Simulation summary

* zinc-blende SiGe [F-43m], Pt on Si's site, an ordered alloy, net spin 1 μB at charge +1 and 2 μB at charge 0: HISS (remark: the same atoms are lower as another defect; the spin is unsure; such values missed their lab check) emission linewidth at 0 K for electron capture by the +1 charge state 0.09 eV, luminescence band width at 0 K for capture of a hole by the defect with charge 0 0.10 eV
* gaseous Rh(PH3)⁺, triplet, cation of: (phosphine)rhodium: r²SCAN-D4//ωB97X-D3(BJ) (remark: the singlet is spin-contaminated, so the true gap is probably about twice this) S–T gap E$_{singlet}$ − E$_{triplet}$ (without ZPVE) 0.34 eV
* low quartz (SiO$_2$), complex formed by a fluorine-for-oxygen substitution and an arsenic-for-silicon substitution, charge +1, spin 1/2, about C1 symmetry, nucleus: O with 2 Si at 1.61 to 1.63 Å, 3.13 Å from the atom with the most spin: r²SCAN on HSE06 geometries (remark: this charge is never the stable one) nuclear quadrupole coupling constant of ¹⁷O -4.97 MHz, net unpaired spin inside the atomic Voronoi polyhedron 0.013 electrons
* clean (111) facet of Cu, reaction C5H7O2* + NH3 → Hacac + NH2* at a full inhibitor layer of acetylacetone (enol) (bound by Hacac → C5H7O2* + ½ H2; 2.7 per nm²), supercell area 1.48 nm², p$_{gas}$ = 10 Pa: transition-state theory on optB88-vdW//r²SCAN+rVV10 (remark: r2SCAN+rVV10 missed its lab check on layers' densities and losses; includes a rearrangement of the surface; other bonds change too) log₁₀ of the net reaction rate per surface site (s⁻¹) at 150 °C, side reactions ignored -3.9, log₁₀ of the net reaction rate per surface site (s⁻¹) at 250 °C, side reactions ignored -2.3, log₁₀ of the net reaction rate per surface site (s⁻¹) at 350 °C, side reactions ignored -1.6, log₁₀ of the net reaction rate per surface site (s⁻¹) at 450 °C, side reactions ignored -1.1
* RhAl [#221], Rh_Al-V_Al pair: r²SCAN + transition-state theory with r²SCAN vibrations (remark: this method missed its lab check on diffusion in compounds) log10(D$_{defect}$ / cm² s⁻¹) at 300 °C -20.6
* wurtzite CdS, iron interstitial: HSE (remark: a lower state may be missing; a further charge may be stable; this method missed its lab check) highest stable charge state 2 e, lowest stable charge state 0.00 e
* H$_2$ adsorbed on Ir(111) already carrying 7.8 F adatoms per square nanometre, slab cell with a surface area of 1.03 nm²: optB88-vdW//rev-vdW-DF2 (remark: the same calculation in rev-vdW-DF2 missed its lab check on clean surfaces; an adsorbed state may be short-lived) ΔE$_{ads}$ (negative for stable adsorption) -0.65 eV
* single rhodium adatom on suspended monolayer PtS$_2$ (1T polytype) without defects: rev-vdW-DF2 on r²SCAN+rVV10 geometries (remark: not checked against measurements; may not be converged; a trap on the path costs more to leave) energy barrier for passing through the monolayer from the landing site 2.09 eV
* gas-phase reaction Te(OiPr)2 → TeH(OiPr) + Me2CO: ωB97M-V//PBE0-D3(BJ) (remark: not checked against measurements) single-step barrier height in enthalpy at 298 K 182.8 kJ/mol, single-step barrier height in Gibbs free energy at 298 K and 1 bar 181 kJ/mol, single-step barrier height in Gibbs free energy at 500 K and 1 bar 180 kJ/mol, single-step barrier height in Gibbs free energy at 700 K and 1 bar 179 kJ/mol
* Ge(100)-(2×1), with one H on each dimer atom, etch step (*Ge)2(*GeH)GeH + H2(g) → (*Ge)2GeH2 + *GeH2 (H2 breaking the Ge-Ge dimer bond), 1.28 nm² cell: transition-state theory on HSE06-D3(BJ)//r²SCAN+rVV10 (remark: r2SCAN+rVV10 missed its lab check on barriers) decadic logarithm of the barrier-crossing frequency per vacant site in s⁻¹ from the gas at 1 Torr and 25 °C -29.2, decadic logarithm of the barrier-crossing frequency per vacant site in s⁻¹ from the gas at 1 Torr and 250 °C -14.2, decadic logarithm of the barrier-crossing frequency per vacant site in s⁻¹ from the gas at 1 Torr and 600 °C -6.1
* SiO$_2$/Si(001) (model 2), O atom (bonded to 2 Si at 1.66 to 1.69 Å with an angle of 137°; 1.7 Å from the defect's centre; 1.3 Å into the Si from the interface) at a Si dangling bond (backed by two O and one Si) (charge +1; at the interface) in a stack: PBEsol ΔSCF on HSE06 geometries (remark: atoms' shifts narrowly missed their lab check; one small model of the interface; the defect has rebonded away from its first site) O 1s core-level shift (CLS) referenced to the same atom in the defect-free cell 0.51 eV, O 1s chemical shift due to initial-state effects, relative to the same atom in the defect-free system 0.35 eV, O 1s chemical shift due to final-state effects, relative to the same atom in the defect-free system 0.16 eV
* m-HfO$_2$, cadmium-for-hafnium substitution, net spin moment: 0 μB for charge 0, 1 μB for charge -1: HISS (remark: a lower electronic state was found; one charge is never the lowest (negative U); one vibration describes it poorly; from an extrapolated curve; such values missed their lab check) Huang–Rhys factor in charge state -1, starting from the geometry of charge state 0 160
* clean w-ZnO(10-10), etch step CH3F(g) → CH3 (on 1 O) + F (on 2 Zn) (CH3F breaking its C-F bond), A$_{cell}$ = 1.34 nm²: transition-state theory on rev-vdW-DF2//r²SCAN+rVV10 (remark: not checked against measurements) decadic logarithm of the barrier-crossing frequency per vacant site in s⁻¹ from the gas at 1 Torr and 25 °C -17.6, decadic logarithm of the barrier-crossing frequency per vacant site in s⁻¹ from the gas at 1 Torr and 250 °C -8.9, decadic logarithm of the barrier-crossing frequency per vacant site in s⁻¹ from the gas at 1 Torr and 600 °C -4.0, log₁₀[k(25 °C)/s⁻¹] for reaction from the adsorbed complex -15.1, log₁₀[k(250 °C)/s⁻¹] for reaction from the adsorbed complex -3.4, log₁₀[k(600 °C)/s⁻¹] for reaction from the adsorbed complex 2.8
* PbTa$_3$S$_6$ [#193], r2SCAN-optimized geometry: PBEsol + Boltzmann transport with a constant mean free path (remark: not checked against measurements) three-axis-averaged transverse orbital Δρ/ρ(0) at Bℓ = 100 T nm (ℓ the mean free path) 1.7 %, three-axis-averaged transverse orbital Δρ/ρ(0) at Bℓ = 1000 T nm (ℓ the mean free path) 39 %, ordinary (orbital) longitudinal magnetoresistance averaged over three axes at a field–mean-free-path product of 100 T nm 0.12 %, ordinary (orbital) longitudinal magnetoresistance averaged over three axes at a field–mean-free-path product of 1000 T nm 0.75 %
* free-standing (100) slab of polar orthorhombic (Pca21) ZrO$_2$ with 6 cation layers, polar axis c, 1×2 cell, bare, doped with 1 La for Zr and 1 interstitial H per 51 Å² cell, dopants in the second cation layer: r²SCAN+rVV10 (remark: not checked against measurements; includes a move of the H to the surface) average ECN of La 7.3, mean distance from La to its bonded neighbours 2.432 Å, mean net atomic charge of La from Bader analysis 2.17 e, minimum La–H distance 6.20 Å, average change in host bond vectors far from the dopant sites 0.02 Å
* GaMe3 adsorbed on Si(100)-(2×1), with one Cl on each dimer atom, molecular adsorption, coverage 0.85 nm⁻²: RPBE-D3//r²SCAN+rVV10 (remark: not checked against measurements; at best metastable, as a reacted form is lower in r2SCAN+rVV10) binding energy to the surface (negative if bound) -0.31 eV